Cs1 Mo2 O8 V1 (10-10) [P-3m1], 4.9 Å thin film / PBEsol+SOC / conduction band minimum below the vacuum level: 4.81 eV